Relaxed structures from a DFT study of these cases:
- Sc in place of one Al atom in the top plane of the Al-terminated RuAl(100) surface
- Sc in place of one Al atom 2.8 Å below the Al-terminated RuAl(100) surface
- Sc in place of one Al atom 5.8 Å below the Al-terminated RuAl(100) surface

They can include metastable forms, forms that only their symmetry keeps from distorting, and reference structures, such as a clean host or a free molecule. Many lattices were held, and may come from another functional. Learned potentials proposed many of the starting structures, and made any amorphous part.

A slab (39 Al, 32 Ru and 1 Sc atoms), relaxed in rev-vdW-DF2 with the first 24 atoms held:
72
Lattice="8.4615 0 0 0 8.4615 0 0 0 25.5" pbc="T T F"
Al 0 0 5.5
Al 4.231 0 5.5
Al 2.115 2.115 5.5
Al 6.346 2.115 5.5
Al 0 4.231 5.5
Al 4.231 4.231 5.5
Al 2.115 6.346 5.5
Al 6.346 6.346 5.5
Ru 2.115 0 6.996
Ru 6.346 0 6.996
Ru 0 2.115 6.996
Ru 4.231 2.115 6.996
Ru 2.115 4.231 6.996
Ru 6.346 4.231 6.996
Ru 0 6.346 6.996
Ru 4.231 6.346 6.996
Al 0 0 8.492
Al 4.231 0 8.492
Al 2.115 2.115 8.492
Al 6.346 2.115 8.492
Al 0 4.231 8.492
Al 4.231 4.231 8.492
Al 2.115 6.346 8.492
Al 6.346 6.346 8.492
Ru 2.115 0 9.987
Ru 6.347 0 9.987
Ru 0 2.115 9.986
Ru 4.231 2.116 9.987
Ru 2.116 4.231 9.986
Ru 6.346 4.231 9.986
Ru 0 6.346 9.986
Ru 4.231 6.346 9.987
Al 0 0 11.479
Al 4.231 0 11.474
Al 2.115 2.116 11.477
Al 6.346 2.116 11.477
Al 0 4.231 11.479
Al 4.231 4.231 11.479
Al 2.115 6.346 11.477
Al 6.346 6.346 11.477
Ru 2.126 0 12.976
Ru 6.336 0 12.976
Ru 0 2.111 12.967
Ru 4.231 2.105 12.976
Ru 2.12 4.231 12.967
Ru 6.341 4.231 12.967
Ru 0 6.351 12.967
Ru 4.231 6.357 12.976
Al 0 0 14.448
Al 0 4.231 14.437
Al 4.231 4.231 14.448
Al 4.231 0 14.507
Al 2.121 2.11 14.453
Al 6.341 2.11 14.453
Al 2.121 6.352 14.453
Al 6.341 6.352 14.453
Ru 2.111 0 16.038
Ru 6.351 0 16.038
Ru 0 2.115 15.985
Ru 4.231 2.121 16.038
Ru 2.116 4.231 15.985
Ru 6.346 4.231 15.985
Ru 0 6.347 15.985
Ru 4.231 6.341 16.038
Al 0 0 17.277
Al 2.086 2.145 17.282
Al 6.376 2.145 17.282
Al 0 4.231 17.254
Al 4.231 4.231 17.277
Al 2.086 6.317 17.282
Al 6.376 6.317 17.282
Sc 4.231 0.001 17.557

A slab (39 Al, 32 Ru and 1 Sc atoms), relaxed in rev-vdW-DF2 with the first 24 atoms held:
72
Lattice="8.4615 0 0 0 8.4615 0 0 0 25.5" pbc="T T F"
Al 0 0 5.5
Al 4.231 0 5.5
Al 2.115 2.115 5.5
Al 6.346 2.115 5.5
Al 0 4.231 5.5
Al 4.231 4.231 5.5
Al 2.115 6.346 5.5
Al 6.346 6.346 5.5
Ru 2.115 0 6.996
Ru 6.346 0 6.996
Ru 0 2.115 6.996
Ru 4.231 2.115 6.996
Ru 2.115 4.231 6.996
Ru 6.346 4.231 6.996
Ru 0 6.346 6.996
Ru 4.231 6.346 6.996
Al 0 0 8.492
Al 4.231 0 8.492
Al 2.115 2.115 8.492
Al 6.346 2.115 8.492
Al 0 4.231 8.492
Al 4.231 4.231 8.492
Al 2.115 6.346 8.492
Al 6.346 6.346 8.492
Ru 2.12 0 9.988
Ru 6.342 0 9.987
Ru 0 2.118 9.985
Ru 4.231 2.111 9.988
Ru 2.113 4.231 9.985
Ru 6.348 4.231 9.985
Ru 0 6.344 9.985
Ru 4.231 6.351 9.987
Al 0 0 11.454
Al 4.231 0 11.493
Al 2.106 2.125 11.476
Al 6.356 2.125 11.476
Al 0 4.231 11.482
Al 4.231 4.231 11.454
Al 2.106 6.337 11.476
Al 6.356 6.336 11.476
Ru 2.056 0 12.947
Ru 6.406 -0.001 12.948
Ru 4.231 2.175 12.948
Ru 4.232 6.287 12.948
Ru 0 2.118 12.986
Ru 2.113 4.231 12.987
Ru 6.349 4.23 12.987
Ru 0.001 6.343 12.987
Sc 4.231 0 14.451
Al 2.122 2.109 14.486
Al 6.341 2.108 14.486
Al 0.002 4.229 14.486
Al 4.232 4.23 14.5
Al 2.123 6.351 14.486
Al 6.342 6.351 14.486
Al 0.001 8.46 14.501
Ru 0.002 2.112 16.037
Ru 2.119 4.229 16.037
Ru 6.347 4.229 16.037
Ru 0.002 6.346 16.037
Ru 2.081 -0.001 16.105
Ru 4.232 2.151 16.106
Ru 4.232 6.31 16.104
Ru 6.383 8.46 16.105
Al 4.231 0 17.33
Al 2.101 2.131 17.326
Al 6.364 2.13 17.326
Al 0.002 4.229 17.294
Al 2.101 6.329 17.325
Al 6.364 6.329 17.324
Al 4.233 4.231 17.358
Al 0.001 8.46 17.358

A slab (39 Al, 32 Ru and 1 Sc atoms), relaxed in rev-vdW-DF2 with the first 24 atoms held:
72
Lattice="8.4615 0 0 0 8.4615 0 0 0 25.5" pbc="T T F"
Al 0 0 5.5
Al 4.231 0 5.5
Al 2.115 2.115 5.5
Al 6.346 2.115 5.5
Al 0 4.231 5.5
Al 4.231 4.231 5.5
Al 2.115 6.346 5.5
Al 6.346 6.346 5.5
Ru 2.115 0 6.996
Ru 6.346 0 6.996
Ru 0 2.115 6.996
Ru 4.231 2.115 6.996
Ru 2.115 4.231 6.996
Ru 6.346 4.231 6.996
Ru 0 6.346 6.996
Ru 4.231 6.346 6.996
Al 0 0 8.492
Al 4.231 0 8.492
Al 2.115 2.115 8.492
Al 6.346 2.115 8.492
Al 0 4.231 8.492
Al 4.231 4.231 8.492
Al 2.115 6.346 8.492
Al 6.346 6.346 8.492
Ru 2.166 0 9.962
Ru 6.296 0 9.962
Ru 4.231 2.122 10.007
Ru 0 2.166 9.962
Ru 2.123 4.231 10.007
Ru 6.339 4.231 10.007
Ru 0 6.296 9.962
Ru 4.231 6.339 10.007
Sc 0 0 11.502
Al 4.231 -0.001 11.503
Al 2.109 2.108 11.503
Al 6.353 2.108 11.503
Al 0 4.231 11.503
Al 4.231 4.23 11.502
Al 2.108 6.353 11.503
Al 6.354 6.353 11.503
Ru 2.167 -0.001 13.049
Ru 6.295 0 13.049
Ru 4.231 2.122 12.998
Ru 0 2.167 13.049
Ru 2.122 4.23 12.999
Ru 6.34 4.231 12.999
Ru 0 6.295 13.049
Ru 4.231 6.339 12.999
Al 0 0 14.492
Al 4.231 0 14.52
Al 2.125 2.124 14.504
Al 6.338 2.124 14.504
Al 0 4.231 14.52
Al 4.231 4.231 14.497
Al 2.124 6.337 14.504
Al 6.338 6.337 14.504
Ru 2.114 -0.001 16.066
Ru 6.348 -0.001 16.066
Ru 0 2.113 16.066
Ru 4.232 2.117 16.063
Ru 2.118 4.23 16.063
Ru 6.345 4.23 16.063
Ru 0.001 6.348 16.066
Ru 4.231 6.344 16.063
Al 2.117 2.115 17.322
Al 6.347 2.115 17.323
Al 0.001 4.23 17.324
Al 4.232 4.23 17.324
Al 2.117 6.344 17.322
Al 6.346 6.344 17.322
Al 0.001 8.461 17.326
Al 4.232 8.461 17.324
